Cd1 Mn1 S2 (No. 8), uniaxial [100] strain of +2.4% by PBE+U => directional harmonic mean hole mass ⟨1/mh*⟩⁻¹ 0.472 m_e, maximum local spin moment 4.318 Bohr magnetons
As1 B3 In1 N3 (No. 25), at a pressure of 2 GPa by PBE+D3 => theoretical energy band gap 0.0 eV